First-principles data

r²SCAN+rVV10 run on Rh2O3(II)-type Al₂O₃, zinc substituting for aluminum, 1 in every 16 substituted (remark: doubtful: the cell isn't fully relaxed) finished: substitution energy E_sub = 6.13 eV
r2SCAN meta-GGA run on orthorhombic La₅Ge₂Te (space group Fmmm, No. 69), tin substituting for germanium (site 2 of 2), 1 in every 8 substituted finished: cell parameter a = 11.91 Å, b-axis length = 11.85 Å, length of lattice vector c = 14.06 Å, ⟨dNN⟩ (dopant site, 9-fold coordination) = 3.299 Å, ΔV_atom/V_atom = 1.117 %
r2SCAN meta-GGA run on In3Al3As4Sb2 (space group Cm), Sn substituting for In (next to 2 As and 2 Sb), 1 in 9 (remark: doubtful) finished: substitution energy E_sub = 1.02 eV
HSE06 hybrid DFT run on Ruddlesden-Popper SnBa₂O₄, carbon substituting for oxygen (next to 1 Sn), with 12.5% carbon finished: cell parameter a = 4.204 Å, length of lattice vector c = 13.48 Å, mean dopant–nearest-neighbour distance = 2.189 Å, ΔV_atom/V_atom = 4.179 %
optPBE-vdW run on tetragonal W₅As₄ (space group I4/m, No. 87) finished: near-Fermi-level density of states (DOS, window half-width ≈ 0.2 eV) = 0.405 states/eV per atom
DFT (PBEsol) run on tetragonal AgPd₂Zr (space group P4/mmm, No. 123), neutral silver vacancy, 32 atoms per supercell finished: near-Fermi-level density of states (DOS, window half-width ≈ 0.4 eV) = 0.443 states/eV per atom
HSE12s run on monoclinic Bi₃AsSe₃ (space group P2₁/m, No. 11), (010) face, 8.4-Å-thick slab finished: calculated minimum direct energy gap = 0.946 eV
r2SCAN meta-GGA run on K2HfHF5 (space group Amm2) (remark: doubtful: the cell and its end members may not have kept one structure) finished: enthalpy of mixing ΔH_mix from the P6̄2m end members K₂HfH₆ and K₂HfF₆ = 8.341 meV/atom
HSE06 hybrid DFT run on tetragonal W₆Ta (space group I4/mmm, No. 139), (100) face, 6.3-Å-thick slab finished: workfunction = 4.04 eV
SCAN run on monoclinic Hf₂PbSrO₆ (space group Cm, No. 8) (remark: doubtful: it includes the strain energy of another functional's geometry) finished: enthalpy of mixing ΔH_mix from the Ima2 end members PbHfO₃ and SrHfO₃ = 4.471 meV/atom
DFT (PBEsol) run on monoclinic Zn₂Ag₈Sc (space group C2/m, No. 12), (110) face, 11.9-Å-thick slab finished: workfunction = 4.28 eV
HSE06 hybrid DFT run on trigonal Zn₅Hg₃S₃Se₅ (space group P3m1, No. 156), neutral selenium vacancy (site 5 of 5), 48-atom supercell, referenced to the pure elements finished: formation energy E_f = 3.83 eV
DFT (PBEsol) run on tetragonal CdK₂Cl₂Br₂ (space group I4/mmm, No. 139) finished: atomic volume = 30.9 Å3/atom
PET-OMat-S (machine-learned potential) run on tetragonal MoTi₅Si₄ (space group P4/m, No. 83) finished: second-order elastic constant C44 = 119.0 GPa, highest Γ-point phonon frequency of the simulation cell = 465.4 cm-1, Poisson's ratio (Hill) = 0.218, polycrystalline P-wave velocity = 7.795 km s⁻¹, speed of sound (shear waves, polycrystal) = 4.680 km s⁻¹, Debye temperature from elastic constants = 623.8 K
HSEsol run on monoclinic GaNi₄Ta (space group C2/m, No. 12) finished: near-Fermi-level density of states (DOS, window half-width ≈ 0.2 eV) = 0.314 states/eV per atom
DFT (PBEsol) run on orthorhombic HgCaSrP₂ (space group Cmc2₁, No. 36), (010) face, 8.3-Å-thick slab finished: CBM depth below vacuum = 2.09 eV
DFT (PBEsol) run on trigonal NbTa₇N₄ (space group P3m1, No. 156), neutral tantalum vacancy (site 5 of 7), 48 atoms per supercell finished: near-Fermi-level density of states (DOS, window half-width ≈ 0.4 eV) = 0.410 states/eV per atom
BEEF-vdW run on orthorhombic Mo₈W₃Nb (space group Cmmm, No. 65), (010) face, 9.4-Å-thick slab finished: near-Fermi-level density of states (DOS, window half-width ≈ 0.2 eV) = 0.749 states/eV per atom
DFT (PBEsol) run on hexagonal AlCu₂Ti (space group P6₃/mmc, No. 194) finished: bulk modulus B0 = 144 GPa
optPBE-vdW run on cubic CoMnTiGe (space group F4̄3m, No. 216), (110) face, 8.1-Å-thick slab (remark: doubtful: it includes the strain energy of another functional's geometry) finished: surface energy σ = 2.09 J m⁻²
HSE06 hybrid DFT run on orthorhombic MnIn₂TeO₈ (space group Cmmm, No. 65), (100) face, 9.9-Å-thick slab (remark: doubtful: the gap is so narrow that the bands may be crossed or inverted) finished: calculated band-gap energy = 0.14 eV
SevenNet-l3i5 (machine-learned potential) run on monoclinic Mo₅V₄ (space group C2/m, No. 12) finished: polycrystalline shear modulus in the Voigt-Reuss-Hill approximation = 45.71 GPa, Young's modulus (Voigt–Reuss–Hill average) = 128.9 GPa, Poisson's ratio (Hill) = 0.410, polycrystalline P-wave velocity = 5.914 km s⁻¹, speed of sound (shear waves, polycrystal) = 2.308 km s⁻¹, Debye temperature from elastic constants = 318.0 K
HSE12 run on MgTe, film, in (010) orientation,, roughly 14 Å in thickness, outermost Te sites occupied by S finished: calculated minimum direct energy gap = 2.957 eV
HSE06 hybrid DFT run on HfCdF₆, film, in (001) orientation,, roughly 8 Å in thickness, outermost F sites occupied by Cl finished: IP = 9.35 eV
DFT (PBEsol) run on monoclinic MoTiHfSi₆ (space group P2, No. 3), neutral silicon antisite on the titanium site, 36-atom supercell, referenced to the pure elements finished: formation energy E_f = 4.20 eV
optPBE-vdW run on Mo₃W₂S₉Se, neutral sulfur vacancy (site 8 of 9) in a sheet, 30-atom supercell, referenced to the pure elements (remark: doubtful: it includes the strain energy of another functional's geometry) finished: formation energy E_f = 2.70 eV
HSEsol run on monoclinic ReMoS₄ (space group Pm, No. 6), ultrathin sheet, 2-layer-thick film finished: calculated minimum direct energy gap = 1.171 eV, orientationally averaged effective hole mass (harmonic average) = 0.835 m_0
r2SCAN meta-GGA run on tetragonal Sr₂Ba₂P₂O (space group I4/mmm, No. 139) finished: atomic volume = 28.6 Å3/atom
GAM run on Nb2Co2GaBi (space group I-42d), neutral Nb-on-Ga antisite, 24-atom cell, from the pure elements (remark: doubtful: it includes the strain energy of another functional's geometry) finished: formation energy E_f = 3.66 eV
r2SCAN meta-GGA run on hexagonal MoNb₅C₆ (space group P6̄2m, No. 189) finished: E_form = -0.24 eV per atom
HSE06 hybrid DFT run on tetragonal Ag₂BaF₈ (space group I422, No. 97), neutral silver vacancy, 33 atoms per supercell (remark: doubtful) finished: calculated largest Eg near the Fermi energy = 2.217 eV
r2SCAN meta-GGA run on hexagonal BiInNi₃ (space group P6̄m2, No. 187) finished: cell parameter a = 4.268 Å, length of lattice vector c = 5.149 Å, D_calc = 10.22 g cm⁻³, mean nearest-neighbour distance = 2.522 Å, shortest nearest-neighbor distance = 2.464 Å